First-principles data

| Compound | Space group | Theory | Remark | Formation energy [eV/atom] |
|---|---|---|---|---|
| LiFeSe2 | I-42d | DFT (LDA) | not the ground state; doubtful: it includes the strain energy of another functional's geometry | -0.37 |